Simulation summary

crystal, space group, case, functional, ionization potential (IP) [eV]
Sc3AlN4, R-3m, "(11-20) surface, 7.8 Å film", PBE, 3.37
Ge₂STe(010) surface, Cm, 4.0 Å thick, PBE, 4.99
rock salt PbSe(001) surface, Fm3̄m, 12.2 Å thick, LDA, 4.71
Ta₂O₅(010) surface, Pmmn, 19.7 Å thick, PBE0@PBE, 7.23
wurtzite BP, P63mc, "(11-20) surface, 4.8 Å film", PBEsol, 5.76
hafnon (HfSiO₄), -, "(110) face, 9.4 Å thick", HSE06@PBE, 9.18
Bi₂Sb₂TeSe₅, -, isolated sheet, PW91, 5.43
Hf₂SSe₂Te, -, isolated sheet, optB88-vdW, 5.24